Simulation summary

Task: estimate the HSE06 on r²SCAN geometries result for an O atom (bonded to 2 In and 2 Zn; 2.71 Å from the defect) at interstitial H (charge -1; as H on metal; nearest metals Zn at 1.6 Å, Zn at 2.0 Å, In at 2.7 Å, Ga at 2.8 Å and Zn at 3.1 Å) in a-InGaZnO4 cooled at a rate of 270 × 10¹² K/s (remark: such values missed their lab check; a learned potential made the glass; usually not the lowest form at this charge; includes a lasting rearrangement of the glass).
Answer: ¹⁷O quadrupolar coupling constant C_Q -3.94 MHz